Computed values

| Compound | Space group | System | Functional | E_vac − EF [eV] | measured |
|---|---|---|---|---|---|
| Hf-Ti-Sn compound HfTi6Sn4 | R-3m, rhombohedral | (10-11) facet, terminated by TiSn over Hf | DFT-r2SCAN | 4.16 | - |
| Sr-Mg-Ga compound SrMg9Ga3 | C2/m, monoclinic | (001) facet, terminated by 2 Mg over 2 Mg and SrGa2 | DFT-r2SCAN | 3.82 | - |
| γ-TiCu | P4/nmm | (100) surface, ending in half a plane of TiCu over TiCu | DFT-r2SCAN | 3.46 | - |
| Ca-Zn-Al compound CaZn2Al2 | I4/mmm, tetragonal | (101) facet, terminated by a half layer of Ca over Al | DFT-r2SCAN | 3.41 | - |
| potassium chromium oxide (KCr4O8) | I4/m, tetragonal | (100) facet, terminated by a half layer of K over O | DFT-r2SCAN | 4.23 | - |
| Cu2ZnSnS4 | I-42m | (110) surface, ending in ZnSnS2 over Cu2S2 | DFT-r2SCAN | 5.40 | Cu2ZnSnS4 (I-4): work function 4.68 eV (single crystal, slight residual surface contamination, XPS) |
| Al2IrRhFe2Ti2(101) surface | P-4m2, tetragonal | terminated by 2 Ti over RhIr | DFT-r2SCAN | 3.36 | - |
| YScAl4 | F-43m | (110) surface, ending in half a plane of Al over YScAl2 | DFT-r2SCAN | 4.06 | - |
| Sr2Rh3Ir | R-3m | (01-12) surface, ending in Sr over RhIr | DFT-r2SCAN | 2.45 | - |
| Gd-Mn-Al compound GdMn4Al8 | I4/mmm, tetragonal | (100) facet, terminated by GdAl4 over Al | DFT-r2SCAN | 4.19 | - |
| iron cobalt silicide (Fe3Co4Si) | I4/mmm, tetragonal | (001) facet, terminated by 2 Co over 2 Fe | DFT-r2SCAN | 4.08 | - |
| zirconium tin nitride (Zr5Sn3N) | P6_3/mcm, hexagonal | (10-11) facet, terminated by ZrSn over ZrSn and ZrSn | DFT-r2SCAN | 3.71 | - |
| Zr-Al compound Zr3Al2 | P4_2/mnm, tetragonal | (100) facet, terminated by a half layer of Zr over 2 Al | DFT-r2SCAN | 3.80 | - |
| ordered Fe3Sn0.5Si0.5(101) surface | P4/mmm, tetragonal | terminated by Fe over SnSi | DFT-r2SCAN | 4.27 | - |
| MnCoP | Pnma | (001) surface, ending in Mn over P | DFT-r2SCAN | 4.29 | - |
| titanium tantalum carbide (Ti4TaC5) | I4/m, tetragonal | (001) facet, terminated by Ti4TaC5 over Ti4TaC5 | DFT-r2SCAN | 4.08 | - |
| nickel platinum oxide (NiPt2O6) | P-31m, trigonal | (0001) facet, terminated by Ni over 3 O | DFT-r2SCAN | 5.27 | - |
| yttrium germanide (Y5Ge3) | P6_3/mcm, hexagonal | (0001) facet, terminated by Y3Ge3 over 2 Y | DFT-r2SCAN | 3.66 | - |
| Y2Ni2In | Cmmm | (110) surface, ending in Y over Ni | DFT-r2SCAN | 3.10 | - |
| scandium oxide (Sc16O15) | R-3m, rhombohedral | (0001) facet, terminated by a half layer of O over 4 Sc | DFT-r2SCAN | 4.01 | - |
| La2PdPt | Amm2 | (011) surface, ending in La over Pt | DFT-r2SCAN | 2.22 | - |
| zirconium cobalt boride (ZrCo3B2) | P6/mmm, hexagonal | (10-10) facet, terminated by B over 2 Co | DFT-r2SCAN | 5.33 | - |
| UCu2Si2 | I4/mmm | (001) surface, ending in 2 Cu over Si | DFT-r2SCAN | 4.39 | - |
| TaZn2 | P63/mmc | (11-20) surface, ending in Zn over Ta2Zn2 | DFT-r2SCAN | 4.61 | - |